According to r²SCAN, MgB (R$\bar{3}$m) has a shear modulus μ of 64.6 GPa, an elastic modulus of 158 GPa, a ν of 0.22, a mass per unit volume of 2.31 g/cc, a bulk modulus of 92.3 GPa and a universal elastic anisotropy index of 4.0.